Computed values

bixbyite In2O3 (#206), Hg on the In site, 0 charge state, spin-1/2, at the In site with 6 O neighbors at an average distance of 2.19 Å, near-C2 symmetry by PBEsol on HSE06 geometries -> total spin-up minus spin-down population of the Hg atoms 0.21 electrons, total spin-up minus spin-down population of the In atoms -0.01 electrons, total spin-up minus spin-down population of the O atoms 0.80 electrons